According to r²SCAN, sulfur at the oxygen position (SO) in m-hafnia (on the O site with 3 Hf neighbours at a mean 2.08 Å, net spin 0 μB at charge +6 and 1 μB at charge +5, in a metastable form at charge +6) (remark: it has rearranged away from the named sites; the same atoms are lower as another defect; one charge is never the lowest (negative U); an unsure charge correction; such energies were too low in their lab check) has a vertical emission energy for radiative capture of an electron by the defect in charge state +6 of 1.82 eV. At the HSE06 level, interstitial titanium (Ti_i) in 4H-silicon carbide in P6_3mc, No. 186 (net spin 3 μB at charge +1 and 2 μB at charge 0) (remark: the spin is unsure; such energies were too low in their lab check) shows a vertical emission energy for radiative capture of an electron by the defect in charge state +1 of 0.09 eV, a vertical absorption energy for exciting an electron from the defect at charge 0 to the conduction band of 0.62 eV, a vertical transition energy for radiative hole capture, initial charge state 0 of 2.52 eV and a vertical valence-band-to-defect transition energy, initial charge +1 of 3.05 eV.